Simulation summary

6H-ZnS(10-10) surface (P63mc), 11.1 Å thick film
functional: PET-MAD-S 1.6+D3(BJ) (machine-learned potential)
surface energy γ: 1.08 J/m^2

B1 ZrN(001) surface, 11.5 Å thick film
functional: DFT (LDA)
remark: doubtful: it includes the strain energy of another functional's geometry
surface energy γ: 1.84 J/m^2